Simulation summary

Within RPBE on r2SCAN geometries, migration of the Ga interstitial in WC (P-6m2, #187) (remark: not checked against measurements) is found to have a migration energy in the (001) plane of 1.91 eV, an E_m (3D), upper bound of 5.21 eV and a transition-state solution energy of Ga, highest saddle, vs. elemental bulk Ga of 10.07 eV.
Fe diffusion via vacancies in TaN (P-6m2, #187) (occupying the Ta lattice site, associated with a missing Ta atom) was studied in PBEsol on r2SCAN geometries (remark: not checked against measurements; activation energies built on it missed their lab check), where its migration energy in the (001) plane equals 3.13 eV, its E_m (3D), upper bound equals 4.25 eV and its E_saddle,max (solute hops) − E_min (solute–vacancy pair) equals 1.90 eV.
Migration of the Cr interstitial in TaC (Fm-3m, #225) was studied in r2SCAN (remark: not checked against measurements), where its 3D migration barrier equals 1.29 eV and its transition-state solution energy of Cr, highest saddle, vs. elemental bulk Cr equals 8.62 eV.
diffusion of the pair of substitutional Cu and a vacancy on Rh sites along the Σ5 (310)[001] symmetric tilt grain boundary in CsCl-type RhAl was studied in r2SCAN (remark: not checked against measurements), where its migration energy along [001] equals 2.13 eV, its migration energy along [1-30] equals 4.63 eV, its migration barrier along the easiest direction, referenced to bulk equals -1.41 eV and its migration barrier in the easiest direction minus the bulk's, plus the segregation energy equals -2.77 eV.
Within HSE06, migration of the P interstitial in cubic Y2O3 (Ia-3, #206) (path: the lowest for long-range travel, charge -1) (remark: not checked against measurements) is found to have a migration energy barrier of 1.13 eV.
Within RPBE on r2SCAN geometries, migration of the Be interstitial in HfN (Fm-3m, #225) (remark: not checked against measurements) is found to have a 3D migration barrier of 1.82 eV, a transition-state solution energy of Be, highest saddle, vs. elemental bulk Be of 6.43 eV, a relative energy of the true interstitial configuration, referenced to the most stable configuration with the atom on a host site of 0.53 eV and a migration barrier for purely interstitial diffusion, without occupying a host lattice site of 1.29 eV.
Within RPBE, diffusion of the pair of substitutional Cu and a vacancy on Al sites along the coincidence interface of Al3Sc(111) with O-terminated α-quartz SiO2(0001) (3:4 coincidence cell, rotation angle 30°, SiO2 strained by 1.7% and 1.7%) (remark: the same calculation in r2SCAN missed its lab check; an idealized interface; a lower structure may exist) is found to have a migration energy along [10-1] of 1.75 eV, a migration energy along [-12-1] of 1.75 eV, a migration barrier along the easiest direction, referenced to bulk of 0.74 eV and a migration barrier in the easiest direction minus the bulk's, plus the segregation energy of -1.38 eV.
Within optB86b-vdW on r2SCAN geometries, Y diffusion via vacancies in RuSi (Pm-3m, #221) (occupying the Si lattice site, associated with a missing Si atom) (remark: not checked against measurements; activation energies built on it missed their lab check) is found to have a 3D migration barrier of 2.47 eV and an E_saddle,max (solute hops) − E_min (solute–vacancy pair) of 2.47 eV.
Within PBEsol on r2SCAN geometries, migration of the Pd interstitial in ZrB2 (P6/mmm, #191) (remark: not checked against measurements) is found to have a migration energy in the (001) plane of 3.21 eV, an E_m (3D), upper bound of 3.41 eV, a relative energy of the true interstitial configuration, referenced to the most stable configuration with the atom on a host site of 2.87 eV and a migration barrier for purely interstitial diffusion, without occupying a host lattice site of 0.35 eV.
Migration of the Ni interstitial in sinoite (Si2N2O) (path: the lowest for long-range travel along one line, charge +1) was studied in r2SCAN (remark: not checked against measurements), where its migration energy barrier equals 0.19 eV.
Ni diffusion via vacancies in HfB2 (P6/mmm, #191) (occupying the Hf lattice site, associated with a missing Hf atom) was studied in RPBE on r2SCAN geometries (remark: not checked against measurements; a lower path may be missing; activation energies built on it missed their lab check), where its migration energy in the (001) plane equals 4.12 eV and its E_saddle,max (solute hops) − E_min (solute–vacancy pair) equals 4.12 eV.
Hf diffusion via vacancies in MoC (P-6m2, #187) (occupying the Mo lattice site, associated with a missing Mo atom) was studied in PBEsol on r2SCAN geometries (remark: not checked against measurements; activation energies built on it missed their lab check), where its migration energy in the (001) plane equals 3.17 eV, its E_m (3D), upper bound equals 3.23 eV and its E_saddle,max (solute hops) − E_min (solute–vacancy pair) equals 1.78 eV.